Simulation summary

r2SCAN gives Zr2SiN4 in Cmce a volume of 12.2 Å³/atom. r2SCAN gives triclinic Ba2ScCrN4 in P-1, #2 an energy of formation of -1.25 eV/atom. r²SCAN+rVV10 gives monoclinic LaMg2MnGaP4 in Cm, #8 a calculated band gap of 0.00 eV. r2SCAN gives trigonal FeCoPd3Ge3 in P-31m, #162 a largest atomic moment of 2.26 μB, a magnetisation of 0.00 T, a size of the spin polarisation at Fermi level of 0.00 % and a lead of parallel spins over the best other order of -75 meV per magnetic atom. derived from the RPA on a second structure type (on r²SCAN's orbitals) gives tetragonal ZrAuTl in P4/nmm, #129 an absolute RPA energy difference from the ZrBeSi-type form of 37 meV per atom. r²SCAN+rVV10 gives tetragonal NiBSb2 in P-4m2, #115 an energy above competing phases of 90 meV/atom and a states at Fermi level of 0.50 per eV per atom. r²SCAN+rVV10 predicts that rhombohedral AgBiSe2 in R-3m, #166 has an energy of formation of -0.33 eV/atom. Experiment gives AgBiSe2 (P-3m1) a formation enthalpy of -94.1 kJ/mol (298 K, EMF). r²SCAN+rVV10 gives triclinic PtRh2Se5 in P-1, #2 a volume of 19.5 Å³/atom.